DFT results

Calculations on BaTiPCl (space group R3m) (on the lattice of BaHfPCl) with DFT-PBE yield an average electron speed at the Fermi level of 1.298 10⁵ m/s.
With PET-OMAD-S (machine-learned potential), we obtain for A15 Mo3Al (space group Pm-3n) (+2.4% biaxial strain in the (001) plane) an energy relative to the unstrained structure of 25.32 meV/atom and an average in-plane normal stress (+ tensile, − compressive) of 10.87 GPa.